Simulation summary

Task: estimate the r2SCAN+rVV10 result for Li2ScPuTe4 (P2/m).
Answer: max. atomic-sphere spin moment ms 4.94 Bohr magnetons

Task: estimate the DFT-r2SCAN result for NbNiSi2 (P4/nmm).
Answer: max. atomic-sphere spin moment ms 0.43 Bohr magnetons

Q: What does r2SCAN+rVV10 give for RbAgInBr6 (C2)?
A: The max. atomic-sphere spin moment ms is 0.31 Bohr magnetons.

Q: What does r2SCAN+U give for MnSnF6 (P312)?
A: The max. atomic-sphere spin moment ms is 4.28 Bohr magnetons.

Q: What does r2SCAN+U give for Ca2MnPtO6 (C2/m)?
A: The max. atomic-sphere spin moment ms is 2.68 Bohr magnetons.

Task: estimate the DFT-r2SCAN result for MgZrCo (Cmcm).
Answer: max. atomic-sphere spin moment ms 0.92 Bohr magnetons

Q: What does r2SCAN+U give for CuNiPdO4 (Imma)?
A: The max. atomic-sphere spin moment ms is 1.62 Bohr magnetons and the energy of the lowest competing magnetic order relative to the lowest altermagnetic order is -19 meV per magnetic atom.

Task: estimate the DFT-r2SCAN result for Ba2CrNbS6 (C2/m).
Answer: max. atomic-sphere spin moment ms 2.61 Bohr magnetons

Task: estimate the r2SCAN+U result for SrFeTi(PO4)3 (R3c).
Answer: max. atomic-sphere spin moment ms 4.05 Bohr magnetons, average spin splitting within 1 eV below the valence band maximum 0.008 eV, mean spin-splitting energy over the first 1 eV of the unoccupied bands 0.004 eV and energy of the lowest competing magnetic order relative to the lowest altermagnetic order 6.3 meV per magnetic atom

Task: estimate the DFT-r2SCAN result for Ti4V3Cr5 (Amm2).
Answer: max. atomic-sphere spin moment ms 0.98 Bohr magnetons, average spin splitting within 1 eV below the valence band maximum 0.026 eV and mean spin-splitting energy over the first 1 eV of the unoccupied bands 0.024 eV

Task: estimate the DFT-r2SCAN result for BaMn2Ga9 (P6/mmm).
Answer: max. atomic-sphere spin moment ms 2.53 Bohr magnetons

Task: estimate the DFT-r2SCAN result for NbFeSi (Pnma).
Answer: max. atomic-sphere spin moment ms 2.35 Bohr magnetons, average spin splitting within 1 eV below the valence band maximum 0.085 eV, mean spin-splitting energy over the first 1 eV of the unoccupied bands 0.059 eV and energy of the lowest competing magnetic order relative to the lowest altermagnetic order 24 meV per magnetic atom